Q: What does DFT-PBEsol give for V<sub>3</sub>ZrB<sub>8</sub> (P6/mmm)?
A: The electronic density of states near the Fermi level (within about 0.4 eV) is 0.344 states/eV per atom, the Hill shear modulus is 250.1 GPa, the Young's modulus (Voigt–Reuss–Hill average) is 580.1 GPa, the elastic constant C<sub>11</sub> is 663.8 GPa, the elastic constant C<sub>12</sub> is 101.4 GPa and the elastic constant C<sub>13</sub> is 138.0 GPa.

Task: estimate the HSE03 result for BiSnHf<sub>2</sub>Sb<sub>2</sub> (Cm).
Answer: electronic density of states near the Fermi level (within about 0.4 eV) 0.324 states/eV per atom and ΔH<sub>mix</sub> relative to Hf<sub>2</sub>SnSb<sub>3</sub> (P-4m2) and Hf<sub>2</sub>SnBi<sub>3</sub> (P-4m2) 14.97 meV atom⁻¹